First-principles data

Calculations on W6Re (space group No. 12) with r2SCAN yield a DOS within ~0.4 eV of E_F of 0.572 states/eV per atom.
Calculations on In_Sn in SnGe (space group No. 216) (12.5% In) with PBE yield a DOS within ~0.4 eV of E_F of 0.188 states/eV per atom.
With SCAN, we obtain for Ru_Co in CoNiSi4 (space group No. 166) (1 in 4) a DOS within ~0.4 eV of E_F of 0.209 states/eV per atom.
Calculations on fcc platinum with optB86b-vdW yield a DOS within ~0.4 eV of E_F of 1.468 states/eV per atom.
With optB88-vdW, we obtain for Sn substituting for Sb in breithauptite (NiSb) (space group P63/mmc) (1 in 16) a DOS within ~0.4 eV of E_F of 0.541 states/eV per atom.
Calculations on WMo3N4 (space group No. 187) with PBEsol yield a DOS within ~0.4 eV of E_F of 0.383 states/eV per atom.
Calculations on CrNbC2 (space group No. 166) with r2SCAN+rVV10 yield a DOS within ~0.4 eV of E_F of 0.381 states/eV per atom, a spin polarization near the Fermi level of 27.38 % and a maximum site-projected spin moment of 2.354 μB.
With rSCAN, we obtain for Hf4NbN5 (space group R-3m) a DOS within ~0.4 eV of E_F of 0.299 states/eV per atom.
With PBEsol, we obtain for V_Ge^{×} (9-fold site) in Pd4GeSi (space group No. 174) (36-atom cell) a DOS within ~0.4 eV of E_F of 0.337 states/eV per atom.
Calculations on gold (space group No. 225) with r2SCAN yield a DOS within ~0.4 eV of E_F of 0.281 states/eV per atom.
With PBE, we obtain for N_C (site 2 of 3) in TaTi4C5 (space group No. 166) (6.67% N) a DOS within ~0.4 eV of E_F of 0.236 states/eV per atom.
Calculations on IrNiSi (space group P-62m) with r2SCAN+rVV10 yield a DOS within ~0.4 eV of E_F of 0.508 states/eV per atom.
With PBEsol, we obtain for a neutral Ta-on-Nb antisite (site 2 of 2) in TaNb3N4 (space group P-6m2) (32-atom cell) a DOS within ~0.4 eV of E_F of 0.197 states/eV per atom.
Calculations on Cl_Se in β-gold monoselenide (1 in 18) with PBE+D3 yield a DOS within ~0.4 eV of E_F of 0.213 states/eV per atom.
Calculations on Mo_i^{×} in TiMoS2Se2 (space group No. 156) (24-atom cell) with LDA yield a DOS within ~0.4 eV of E_F of 0.520 states/eV per atom.
With optB88-vdW, we obtain for hafnium-site vanadium in WHfSTe3 (space group No. 156) (1 in 4) a DOS within ~0.4 eV of E_F of 0.514 states/eV per atom.